DFT results

Within rev-vdW-DF2, a 4-layer stack of MoS2 in AbA CaC BcB CbC stacking (sites lettered from the bottom, anions in capitals) (remark: not checked against measurements) is found to have an avg. ESP at layer 2 atoms minus avg. ESP at layer 1 atoms (bottom-up numbering) of 71.3 mV, an avg. ESP at layer 3 atoms minus avg. ESP at layer 2 atoms (bottom-up numbering) of 61.7 mV and an avg. ESP at layer 4 atoms minus avg. ESP at layer 3 atoms (bottom-up numbering) of -9.0 mV.
Within rev-vdW-DF2 with spin-orbit coupling, a 4-layer stack of BN in Ab Bc Ab Ba stacking (sites lettered from the bottom, anions in capitals) (remark: not checked against measurements) is found to have an avg. ESP at layer 2 atoms minus avg. ESP at layer 1 atoms (bottom-up numbering) of 156.8 mV, an avg. ESP at layer 3 atoms minus avg. ESP at layer 2 atoms (bottom-up numbering) of -132.0 mV and an avg. ESP at layer 4 atoms minus avg. ESP at layer 3 atoms (bottom-up numbering) of -30.6 mV.
Within LDA, a 5-layer stack of WSe2 in AbA BcB CaC AcA CbC stacking (anion positions in capital letters, lowest atomic plane first) (remark: not checked against measurements) is found to have an avg. ESP at layer 2 atoms minus avg. ESP at layer 1 atoms (bottom-up numbering) of -52.2 mV, an avg. ESP at layer 3 atoms minus avg. ESP at layer 2 atoms (bottom-up numbering) of -64.4 mV, an avg. ESP at layer 4 atoms minus avg. ESP at layer 3 atoms (bottom-up numbering) of -2.2 mV and an avg. ESP at layer 5 atoms minus avg. ESP at layer 4 atoms (bottom-up numbering) of -76.9 mV.
a 5-layer stack of WS2 in AbA BcB CbC BaB AcA stacking (anion positions in capital letters, lowest atomic plane first) was studied in r2SCAN+rVV10 (remark: not checked against measurements), where its avg. ESP at layer 2 atoms minus avg. ESP at layer 1 atoms (bottom-up numbering) equals -46.8 mV, its interlayer electron transfer from layer 1 up to layer 2 equals 1.65 ×10¹² cm⁻², its avg. ESP at layer 3 atoms minus avg. ESP at layer 2 atoms (bottom-up numbering) equals 0.0 mV, its interlayer electron transfer from layer 2 up to layer 3 equals -0.05 ×10¹² cm⁻², its avg. ESP at layer 4 atoms minus avg. ESP at layer 3 atoms (bottom-up numbering) equals -55.0 mV and its interlayer electron transfer from layer 3 up to layer 4 equals 1.68 ×10¹² cm⁻².
Within r2SCAN+rVV10, a 4-layer stack of H-MoTe2 in AbA CaC AcA CaC stacking (anion positions in capital letters, lowest atomic plane first) (remark: not checked against measurements) is found to have an avg. ESP at layer 2 atoms minus avg. ESP at layer 1 atoms (bottom-up numbering) of 56.0 mV, an interlayer electron transfer from layer 1 up to layer 2 of -1.66 ×10¹² cm⁻², an avg. ESP at layer 3 atoms minus avg. ESP at layer 2 atoms (bottom-up numbering) of 1.3 mV, an interlayer electron transfer from layer 2 up to layer 3 of -0.03 ×10¹² cm⁻², an avg. ESP at layer 4 atoms minus avg. ESP at layer 3 atoms (bottom-up numbering) of -6.7 mV and an interlayer electron transfer from layer 3 up to layer 4 of 0.12 ×10¹² cm⁻².